DFT results

When potassium pentafluoroaluminate (P4/mmm) is calculated with WC, the formation energy per atom is -3.24 eV per atom.

When Ga6P3SbAs2 (Cm) is calculated with MACE-MPA-0 (machine-learned potential), the formation energy per atom is -0.33 eV per atom.

When BaHgSe2 (Amm2) is calculated with DFT (LDA) (remark: doubtful: it includes the strain energy of another functional's geometry), the formation energy per atom is -1.15 eV per atom.

When LaRhIn2 (Cmcm) is calculated with DFT-r2SCAN, the formation energy per atom is -0.77 eV per atom.

We ran SCAN on Ir3Ga2Al (P4/mmm) and found that its formation energy per atom is -0.66 eV per atom.

When BaInGe (Pnma) is calculated with DFT-r2SCAN, the formation energy per atom is -0.61 eV per atom.

When spinel magnesium indium selenide is calculated with DFT-r2SCAN, the formation energy per atom is -0.91 eV per atom.

When BaCaPd2Al4 (Amm2) is calculated with DFT-HSE06, the formation energy per atom is -0.68 eV per atom.

We ran TPSS on SrMg5Bi4 (P-3m1) (remark: doubtful: it includes the strain energy of another functional's geometry) and found that its formation energy per atom is -0.41 eV per atom.

We ran MS-PBEl on Y3AlSb4 (R3m) and found that its formation energy per atom is -0.48 eV per atom.

We ran vdW-DF-cx on BaSr3SiGe3 (Pmm2) and found that its formation energy per atom is -0.72 eV per atom.

When Zr2AlC (R3m) is calculated with DFT-r2SCAN, the formation energy per atom is -0.75 eV per atom.

When LaYO2H2 (P-4m2) (2 + 2 superlattice) is calculated with RPA@r2SCAN, the formation energy per atom is -2.40 eV per atom.

When Cd6Se3TeS2 (P31m) is calculated with DFT-r2SCAN, the formation energy per atom is -0.74 eV per atom.

We ran DFT-PBEsol on Os2Se5 (C2/m) and found that its formation energy per atom is 0.17 eV per atom.

We ran DFT-PBEsol on ScB4N5 (I-4m2) and found that its formation energy per atom is -1.02 eV per atom.

We ran PET-OMat-S+D3(BJ) (machine-learned potential) on tetradymite (Te2Bi2S) (R-3m) and found that its formation energy per atom is -0.33 eV per atom.

When Cs2ScInI4Br2 (P-1) is calculated with DFT-PBEsol, the formation energy per atom is -1.51 eV per atom.

When CaAl2TiO6 (R-3) is calculated with DFT-r2SCAN, the formation energy per atom is -3.30 eV per atom.

We ran DFT-HSE06 on HfMoTi2N4 (Pmm2) and found that its formation energy per atom is -1.37 eV per atom.

When Y2Sc2CAs2 (I4/mmm) is calculated with OFR2 (remark: doubtful: it includes the strain energy of another functional's geometry), the formation energy per atom is -1.17 eV per atom.

When TbY2AuZn2 (P-3m1) is calculated with DFT-PBEsol, the formation energy per atom is -0.51 eV per atom.

When LiTeO3F (C2/m) is calculated with HSE06+D3(BJ), the formation energy per atom is -1.33 eV per atom.

When BaLa2O4 (Cmcm) is calculated with DFT-r2SCAN, the formation energy per atom is -3.39 eV per atom.

When TiCu2Ni2 (I4/mmm) is calculated with r2SCAN+rVV10, the formation energy per atom is -0.02 eV per atom.

When ScPdAg (Cmcm) is calculated with BLYP, the formation energy per atom is -0.67 eV per atom.

When Al5N2Sb3 (Imm2) is calculated with WC, the formation energy per atom is -0.41 eV per atom.

When NbW2Pt3 (P4/mmm) is calculated with rev-vdW-DF2 (remark: doubtful: it includes the strain energy of another functional's geometry), the formation energy per atom is -0.36 eV per atom.

We ran SevenNet-0 (machine-learned potential) on LaAuCu2 (R3m) and found that its formation energy per atom is -0.36 eV per atom.

We ran PET-MAD-S 1.6 (machine-learned potential) on TiNbN2 (Pmm2) and found that its formation energy per atom is -1.59 eV per atom.

When Sc3SbTe2 (Immm) is calculated with PET-OMAD-S (machine-learned potential), the formation energy per atom is -1.17 eV per atom.

When ordered HgS0.5Se0.25Te0.25 (Cm) is calculated with MACE-MPA-0 (machine-learned potential), the formation energy per atom is -0.15 eV per atom.